Simulation summary

LAK on r2SCAN geometries gives an O atom (bonded to 3 In and 1 Ga; 3.75 Å from the defect) at an O vacancy holding one H (charge +1; as H on metal; the missing O was bonded to 3 In; nearest metals In at 2.0 Å, In at 2.2 Å, In at 2.5 Å, Ga at 3.4 Å and In at 3.4 Å) in amorphous In-Ga mixed oxide with a molar In-to-Ga ratio of 1:1 (remark: such values missed their lab check; a learned potential made the glass) a quadrupole coupling C_Q of ¹⁷O of 1.09 MHz.